Calculated properties

When a neutral lanthanum vacancy (site 2 of 2) in La3Pt4Ge2 (space group #12) (27-atom supercell) is calculated with BEEF-vdW, the density of states N(E) averaged over approximately EF ± 0.4 eV is 0.691 states/eV per atom.